Task: estimate the r2SCAN on HSE06 geometries result for a Ca–vacancy defect pair (Ca_Hf–V_O) in monoclinic HfO₂ (charge +1, spin 1/2, on the O site with 3 Hf at a mean 2.08 Å, about C1 symmetry, nucleus: O with 2 Hf at 2.12 to 2.23 Å and 1 Ca at 2.26 Å, with the most spin) (remark: this charge is never the stable one).
Answer: e²qQ/h for ¹⁷O -12.7 MHz and site spin magnetisation (Voronoi-cell integration) 0.728 electrons

Q: What does r2SCAN on HSE06 geometries give for a Ga–N defect pair (Ga_Al–N_O) in sapphire (Al₂O₃) (charge 0, spin 1/2, about C1 symmetry, nucleus: O with 4 Al at 1.87 to 2.02 Å, 2.66 Å from the atom with the most spin)?
A: The e²qQ/h for ¹⁷O is 2.30 MHz and the site spin magnetisation (Voronoi-cell integration) is 0.047 electrons.